Computed values

formula  system  method  remark  quadrupole coupling C_Q of ¹⁷O [MHz]
InGaZnO4 in the amorphous phase  O atom (bonded to 2 In and 1 Ga; 3.17 Å from the defect) at an O vacancy (charge 0; the missing O was bonded to 2 Ga and 1 Zn; nearest metals Ga at 1.6 Å, Zn at 1.6 Å, Ga at 1.7 Å, Zn at 3.1 Å and In at 3.3 Å)  LAK on r2SCAN geometries  such values missed their lab check; a learned potential made the glass  4.62